First-principles data

ordered Mg0.5Zn0.5O in Ama2, point defect Al_{Zn} (site 1 of 2), 1 in 8 by PET-OMAD-S (machine-learned potential) → substitution energy -2.6 eV